Calculated properties

Calculations on BaIr2O6 (P-31m) with DFT-r2SCAN yield a minimum iridium–oxygen bond distance d_min of 1.95 Å and a minimum barium–oxygen bond distance d_min of 2.70 Å.